Calculated properties

## hexagonal LaIr$_{4}$Ga$_{6}$ [#187]
DFT (r2SCAN) results
R at λ = 450 nm: 53 %
R at λ = 550 nm: 59 %
R at λ = 633 nm: 59 %
R at λ = 650 nm: 59 %

## hexagonal GdAuIn [#189]
DFT (r2SCAN) results
R at λ = 450 nm: 46 %
R at λ = 550 nm: 52 %
R at λ = 633 nm: 57 %
R at λ = 650 nm: 56 %